SrCaPb2Se4 in Imma by MACE-MPA-0 (machine-learned potential) (remark: without LO-TO splitting) → top zone-centre optical mode 169 cm-1
TiMn2Cd in P4/mmm by MACE-MPA-0 (machine-learned potential) (remark: without LO-TO splitting) → top zone-centre optical mode 233 cm-1